Calculated properties

Al on Hf's site next to interstitial H in monoclinic HfO2 (P21/c) (charge -1, spin 1/2, about C1 symmetry, nucleus: Hf with 7 O at 2.05 to 2.36 Å and 1 H at 2.56 Å, with the most spin) was studied in DFT-HSE06 (remark: hardly checked against measurements for such a metal; this charge is never the stable one; the orbital term is left out, and may be large; the isotropic part lacks core polarization), where its ¹⁷⁷Hf principal hyperfine coupling constant (smallest in magnitude) equals -3.95 MHz, its ¹⁷⁷Hf principal hyperfine coupling constant (middle by magnitude) equals -19.6 MHz and its largest-magnitude principal value of the ¹⁷⁷Hf hyperfine tensor equals -28.9 MHz.